Computed values

r2SCAN+rVV10 run on hydroxylated monoclinic ZrO2(-111), with 4.5 bridging OH per nm², C atom (bonded to 3 H and C) of intact adsorbed BuOH, coverage 0.75 per nm² (remark: a bond of the surface opens) finished: bonded C–H distance = 1.09 Å, d_C-C = 1.52 Å, height above the topmost non-hydrogen atom of the adsorbate-free surface = 2.3 Å
r2SCAN+rVV10 run on TiN(111), with a full layer of NH in the places of the next N, C atom (in C4H10AlO; bonded to 3 H and C; one of 2 alike) of the adsorbed product of the step N-H* + AlMe2(OiPr) → N-AlMe(OiPr)* + CH4, coverage 1.08 per nm² (remark: an idealized termination; the product may have lower forms) finished: bonded C–H distance = 1.09 Å, d_C-C = 1.52 Å, height above the topmost non-hydrogen atom of the adsorbate-free surface = 3.9 Å